Simulation summary

compound, space group, theory, result
Pd4Pt3In, C2/m, r2SCAN, elastic constant (C44) 68.1 GPa; elastic constant (C55) 51.6 GPa; elastic constant (C66) 83.7 GPa; elastic constant (C15) -21.7 GPa; elastic constant (C25) 1.8 GPa; elastic constant (C35) 21.4 GPa
FePd3Cu, Cmcm, r2SCAN, elastic constant (C44) 97.6 GPa; elastic constant (C55) 82.1 GPa; elastic constant (C66) 96.5 GPa
Sr2AuIn3, Cm, r2SCAN, elastic constant (C11) 74.3 GPa; elastic constant (C12) 31.9 GPa; elastic constant (C13) 23.9 GPa; elastic constant (C22) 89.8 GPa; elastic constant (C23) 37.8 GPa; elastic constant (C33) 71.1 GPa
ScHfRh, P4/nmm, r2SCAN, elastic constant (C11) 176 GPa; elastic constant (C12) 104 GPa; elastic constant (C13) 87.9 GPa; elastic constant (C33) 153 GPa; elastic constant (C44) 58.0 GPa; elastic constant (C66) 57.3 GPa
MgIr3In2, P4/mmm, r2SCAN, elastic constant (C11) 267 GPa; elastic constant (C12) 145 GPa; elastic constant (C13) 144 GPa; elastic constant (C33) 280 GPa; elastic constant (C44) 109 GPa; elastic constant (C66) 111 GPa
Sc2Pt3Cu2, C2/m, r2SCAN, elastic constant (C11) 195 GPa; elastic constant (C12) 130 GPa; elastic constant (C13) 92.5 GPa; elastic constant (C22) 224 GPa; elastic constant (C23) 93.8 GPa; elastic constant (C33) 233 GPa
Ac2NpN2Te2, C2/m, r²SCAN+rVV10, elastic constant (C11) 149 GPa; elastic constant (C12) 35.3 GPa; elastic constant (C13) 35.6 GPa; elastic constant (C22) 111 GPa; elastic constant (C23) 46.9 GPa; elastic constant (C33) 96.8 GPa
La3Co2Ni4, C2/m, r2SCAN, elastic constant (C44) 26.3 GPa; elastic constant (C55) 33.9 GPa; elastic constant (C66) 26.3 GPa; elastic constant (C15) -1.6 GPa; elastic constant (C25) -14.9 GPa; elastic constant (C35) -4.2 GPa